Task: estimate the r2SCAN result for CaMgIn2 (space group P4/mmm).
Answer: interband ε2 at 3 eV 13 and interband ε2 at 5 eV 3.2

Task: estimate the r2SCAN result for delta-Ti3Hg (space group Pm-3m).
Answer: interband ε2 at 3 eV 15 and interband ε2 at 5 eV 7.2

Q: What does r2SCAN+rVV10 give for BaAgBi2 (space group P4/nmm)?
A: The interband ε2 at 0.5 eV is 56, the interband ε2 at 0.75 eV is 20, the interband ε2 at 1 eV is 5.6, the interband ε2 at 1.25 eV is 3.5, the interband ε2 at 1.5 eV is 3.1 and the interband ε2 at 2 eV is 3.0.

Q: What does r2SCAN give for HfZr5C5 (space group C2/m)?
A: The interband ε2 at 3 eV is 11 and the interband ε2 at 5 eV is 9.2.

Task: estimate the r2SCAN+rVV10 result for Ta4SeS (space group P4mm).
Answer: interband ε2 at 0.5 eV 82, interband ε2 at 0.75 eV 51, interband ε2 at 1 eV 39, interband ε2 at 1.25 eV 41, interband ε2 at 1.5 eV 29 and interband ε2 at 2 eV 15

Task: estimate the r2SCAN result for CaAu3Ga3 (space group P21/m).
Answer: interband ε2 at 0.5 eV 136, interband ε2 at 0.75 eV 87, interband ε2 at 1 eV 62, interband ε2 at 1.25 eV 44, interband ε2 at 1.5 eV 30 and interband ε2 at 2 eV 16

Task: estimate the r2SCAN+rVV10 result for ScTe5 (space group Cmcm).
Answer: interband ε2 at 3 eV 6.1 and interband ε2 at 5 eV 6.1

Q: What does r2SCAN give for ScZrGe2 (space group P2/c)?
A: The interband ε2 at 0.5 eV is 54, the interband ε2 at 0.75 eV is 36, the interband ε2 at 1 eV is 28, the interband ε2 at 1.25 eV is 26, the interband ε2 at 1.5 eV is 23 and the interband ε2 at 2 eV is 19.

Q: What does r2SCAN give for La8CO4N3 (space group R-3m)?
A: The interband ε2 at 0.5 eV is 1.1, the interband ε2 at 0.75 eV is 0.45, the interband ε2 at 1 eV is 0.32, the interband ε2 at 1.25 eV is 0.45, the interband ε2 at 1.5 eV is 1.7 and the interband ε2 at 2 eV is 1.7.

Q: What does r2SCAN give for TiRuRhGa (space group F-43m)?
A: The interband ε2 at 0.5 eV is 17, the interband ε2 at 0.75 eV is 14, the interband ε2 at 1 eV is 23, the interband ε2 at 1.25 eV is 29, the interband ε2 at 1.5 eV is 27 and the interband ε2 at 2 eV is 25.

Q: What does r2SCAN give for Pd2InSi (space group Pmmn)?
A: The interband ε2 at 3 eV is 12 and the interband ε2 at 5 eV is 6.8.

Q: What does r2SCAN give for C15 NaPt2 (space group Fd-3m)?
A: The interband ε2 at 0.5 eV is 19, the interband ε2 at 0.75 eV is 49, the interband ε2 at 1 eV is 32, the interband ε2 at 1.25 eV is 31, the interband ε2 at 1.5 eV is 45 and the interband ε2 at 2 eV is 24.

Task: estimate the r2SCAN result for Zr2Ru (space group Cmcm).
Answer: interband ε2 at 3 eV 19 and interband ε2 at 5 eV 12

Task: estimate the r2SCAN result for Sr4Au5Ge2 (space group P2/m).
Answer: interband ε2 at 3 eV 7.2 and interband ε2 at 5 eV 5.8

Task: estimate the r2SCAN result for hcp lead.
Answer: interband ε2 at 3 eV 9.6 and interband ε2 at 5 eV 2.2

Q: What does r2SCAN give for FeCu5Al2 (space group P4/mmm)?
A: The interband ε2 at 0.5 eV is 44, the interband ε2 at 0.75 eV is 39, the interband ε2 at 1 eV is 36, the interband ε2 at 1.25 eV is 25, the interband ε2 at 1.5 eV is 22 and the interband ε2 at 2 eV is 12.

Task: estimate the r2SCAN result for LuRu3B2 (space group P6/mmm).
Answer: interband ε2 at 3 eV 15 and interband ε2 at 5 eV 8.6

Task: estimate the r2SCAN result for HoH3 (space group P-3c1).
Answer: interband ε2 at 3 eV 7.7 and interband ε2 at 5 eV 6.4

Task: estimate the r2SCAN result for Ru3Ir7 (space group C2/m).
Answer: interband ε2 at 0.5 eV 74, interband ε2 at 0.75 eV 57, interband ε2 at 1 eV 50, interband ε2 at 1.25 eV 43, interband ε2 at 1.5 eV 43 and interband ε2 at 2 eV 40

Q: What does r2SCAN give for LaAg5 (space group P6/mmm)?
A: The interband ε2 at 3 eV is 5.4 and the interband ε2 at 5 eV is 6.0.

Task: estimate the r2SCAN result for Sr3Mg2Zn7 (space group R-3m).
Answer: interband ε2 at 3 eV 6.2 and interband ε2 at 5 eV 3.8

Task: estimate the r2SCAN result for SmPd2Al3 (space group P6/mmm).
Answer: interband ε2 at 0.5 eV 71, interband ε2 at 0.75 eV 20, interband ε2 at 1 eV 12, interband ε2 at 1.25 eV 11, interband ε2 at 1.5 eV 10 and interband ε2 at 2 eV 10

Q: What does r2SCAN give for ZrAgB (space group R3m)?
A: The interband ε2 at 3 eV is 9.0 and the interband ε2 at 5 eV is 6.7.

Task: estimate the r2SCAN result for Sr2TaNbO6 (space group Fm-3m).
Answer: interband ε2 at 0.5 eV 0.87, interband ε2 at 0.75 eV 0.24, interband ε2 at 1 eV 0.09, interband ε2 at 1.25 eV 0.04, interband ε2 at 1.5 eV 0.02 and interband ε2 at 2 eV 0.49

Q: What does r2SCAN give for ScHfPdCu (space group F-43m)?
A: The interband ε2 at 3 eV is 5.6 and the interband ε2 at 5 eV is 9.2.

Q: What does r2SCAN give for Mg2VNi9 (space group P4/mmm)?
A: The interband ε2 at 3 eV is 12 and the interband ε2 at 5 eV is 6.1.

Q: What does r2SCAN give for Nb5NiRu6 (space group Immm)?
A: The interband ε2 at 3 eV is 33 and the interband ε2 at 5 eV is 15.

Q: What does r2SCAN give for Sr2CaAu4Al3 (space group P-4m2)?
A: The interband ε2 at 3 eV is 6.3 and the interband ε2 at 5 eV is 4.8.

Q: What does r2SCAN give for Cu5Zn4Ga (space group P4/mmm)?
A: The interband ε2 at 3 eV is 12 and the interband ε2 at 5 eV is 5.6.

Task: estimate the r2SCAN result for Ti3MnRu2Al3 (space group P-62m).
Answer: interband ε2 at 3 eV 26 and interband ε2 at 5 eV 9.0

Task: estimate the r2SCAN result for CaBe2Ge2-type GdIr2Si2.
Answer: interband ε2 at 0.5 eV 52, interband ε2 at 0.75 eV 31, interband ε2 at 1 eV 39, interband ε2 at 1.25 eV 28, interband ε2 at 1.5 eV 19 and interband ε2 at 2 eV 14

Q: What does r2SCAN give for Pd9Bi2Sb (space group P4/mmm)?
A: The interband ε2 at 3 eV is 11 and the interband ε2 at 5 eV is 7.3.